DFT results

According to DFT (r2SCAN), Mo2C (dimolybdenum carbide) (Pbcn) (ζ-Fe2N-type structure, axes a < c < b) has a Bader atomic charge on Mo, site with 3 C neighbours of 0.78 e and a Bader atomic charge on C, site with 6 Mo neighbours of -1.56 e.
At the DFT (r2SCAN) level, an extra Mo atom in amorphous Y2O3 (charge +6, mean over cells' lowest sites) (remark: a learned potential made the glass) shows a Bader effective charge of Mo, positive for electron loss of 2.84 e and a net spin magnetization of 0.0 μ_B.
At the r²SCAN on r²SCAN+rVV10 geometries level, a surface Mo atom (bonded to 10 Mo, and to 3 C of the adsorbate; 0.1 Å above the adsorbate-free surface's top heavy atom) beside the adsorbed product of the step CoCp2 → Co(C5H5)* + C5H5* on clean Mo(110) (coverage 0.89 per nm²) (remark: the product may have lower forms) shows a Bader effective charge of molybdenum in the ground state of 0.28 e and a Bader charge of Mo with the core hole (hole charge included) of -0.17 e.
According to DFT (r2SCAN), vacancy-mediated Mo diffusion in V2N (divanadium nitride) (P-31m) (on V's site, paired with a vacancy of V) has a QTAIM (Bader) net atomic charge of Mo at the saddle point of 0.19 e, a local magnetic moment on Mo in the transition state of 0 μ_B, a defect relaxation volume in the saddle-point configuration of -1.0 Å^3, a minimum Mo-N distance at the transition state of 2.08 Å and a minimum Mo-V distance at the transition state of 2.65 Å.
According to DFT (r2SCAN), a Mo dopant on a Ni site in Ni3Si (trinickel silicide) (Pm-3m) has a QTAIM atomic charge q(Mo) of 0.57 e, a magnetic moment on the Mo atom of 0 μ_B, a relaxation volume ΔV_rel of 7.6 Å^3, a closest Mo-Ni contact of 2.50 Å and a closest Mo-Si contact of 2.56 Å.
According to DFT (r2SCAN), an excess Mo atom in non-crystalline La2Si2O7 (charge +5, mean over cells' lowest sites) (remark: a learned potential made the glass) has a Bader effective charge of Mo, positive for electron loss of 2.52 e and a net spin magnetization of 1 μ_B.
According to DFT (r2SCAN), an excess Mo atom in non-crystalline Sc2O3 (charge +4, mean over cells) (remark: a learned potential made the glass) has a Bader charge of Mo at the migration saddle point of 2.17 e, a net spin moment at the transition state of migration of 2 μ_B, a NN distance of Mo (migration transition state, TS) of 1.85 Å and a host strain energy at the saddle point of the hop of 11.46 eV.
At the DFT (r2SCAN) level, Se on S's site next to a vacancy of S in 2H-MoS2 (P63/mmc) (2H polytype, at the measured lattice, charge 0) shows a QTAIM charge of a single Mo atom 1.9 Å away from the defect centre of 1.02 e, a mean QTAIM charge q(S) of 2 atoms 2.7 Å from the centre of the defect of -0.65 e, a net Bader charge of one molybdenum atom located 2.9 Å from the center of the defect, for the lower-valued of 2 kinds of site there of 1.10 e, a Bader charge on a single Mo atom at 2.9 Å from the defect centre, the higher of 2 distinct values there of 1.19 e, a QTAIM charge of a single S atom 3.5 Å away from the defect centre of -0.62 e and a QTAIM charge of a single S atom 3.6 Å away from the defect centre of -0.65 e.